Simulation summary

Calculations on Ru(EtCp)(dmpd) adsorbed on Ru(0001) precovered with 1.3 dmpd per nm² (1.59 nm² cell, dmpd: 2,4-dimethylpentadienyl) with r²SCAN+rVV10//rev-vdW-DF2 (remark: the same calculation in rev-vdW-DF2 missed its lab check on clean surfaces) yield an adsorption energy, with more negative values meaning stronger binding of -1.49 eV. Calculations on adsorbed AlCl3 on Si(111):OH with every surface Si site bearing one OH (undissociated, 0.87 molecules/nm²) with RPA+rSE@PBEsol//r²SCAN+rVV10 (remark: not checked against measurements; an idealized termination; counts from the monomer, though the vapour can be largely dimers) yield an E_ad (negative values indicate attraction to the surface) of -1.88 eV. With optB88-vdW//rev-vdW-DF2, we obtain for surface-bound N2 on (10-11)-oriented hexagonal MoSi2 with silicon termination (remark: the same calculation in rev-vdW-DF2 missed its lab check; the surface itself rearranges) an adsorption energy, with more negative values meaning stronger binding of -0.13 eV and a formation energy (reference species: NH3(g), H2(g)) of 1.41 eV. Calculations on the MoF6 adsorption complex on clean Ti(0001) (undissociated, 0.84 molecules/nm²) with r²SCAN+rVV10 (remark: this method missed its lab check; the slab's magnetism is unchecked; the slab's magnetism is probably much exaggerated; at best metastable, as a reacted form is lower in r2SCAN+rVV10; a bond of the surface opens) yield an E_ad (negative values indicate attraction to the surface) of -5.05 eV. Calculations on atomic H adsorbed on hydroxylated α-Al2O3(1-102), with 4.1 terminal OH and 4.1 bridging OH per nm² (0.82/nm² coverage) with ωB97M-V//r²SCAN+rVV10 (remark: not checked against measurements) yield an E_ad (negative values indicate attraction to the surface) of -0.45 eV and an E(adsorbate/surface) − E(surface) − ½E(H2) of 1.91 eV. With ωB97M-V//r²SCAN+rVV10, we obtain for SiH4 on the GaN(0001) surface with three Cl atoms per four top-layer Ga (undissociated, 0.95 molecules/nm²) (remark: not checked against measurements; the slab has an unscreened polarization field) an E_ad (negative values indicate attraction to the surface) of -0.19 eV. With vdW-DF2, we obtain for the SiCl4 adsorption complex on clean Re(0001) (undissociated, 0.95 molecules/nm²) (remark: the same calculation in r2SCAN+rVV10 missed its lab check; at best metastable, as a reacted form is lower in r2SCAN+rVV10) an E_ad (negative values indicate attraction to the surface) of -0.42 eV. Calculations on BHBr2 adsorbed on Mo(321) with optB88-vdW//rev-vdW-DF2 (remark: the same calculation in rev-vdW-DF2 missed its lab check) yield an adsorption energy, with more negative values meaning stronger binding of -2.76 eV and a formation energy taking HBr(g), BH3(g) and H2(g) as reference states of -4.33 eV. Calculations on Ga(acac)3 on the bare copper (111) surface (undissociated, 0.67 molecules/nm²) with r²SCAN+rVV10 (remark: this method missed its lab check) yield an E_ad (negative values indicate attraction to the surface) of -1.25 eV. With optB88-vdW//rev-vdW-DF2, we obtain for CH3C(CH3)NH adsorbed on N/Ti-terminated TiN(100) (remark: the same calculation in rev-vdW-DF2 missed its lab check) an adsorption energy, with more negative values meaning stronger binding of -1.13 eV and a formation energy taking CH4(g), NH3(g) and H2(g) as reference states of 1.95 eV. With optB88-vdW//rev-vdW-DF2, we obtain for SiHCl3 adspecies on the Si termination of CoSi2(111) (remark: the same calculation in rev-vdW-DF2 missed its lab check) an adsorption energy, with more negative values meaning stronger binding of -0.50 eV and a formation energy taking HCl(g), SiH4(g) and H2(g) as reference states of -3.00 eV. Calculations on Si2H6 adsorbed on Cl-precovered Rh(111) with 6.0 Cl atoms per nm² (supercell area of 1.01 nm²) with RPBE//rev-vdW-DF2 (remark: the same calculation in rev-vdW-DF2 missed its lab check on clean surfaces; it may split as it lands) yield an adsorption energy, with more negative values meaning stronger binding of 0.23 eV.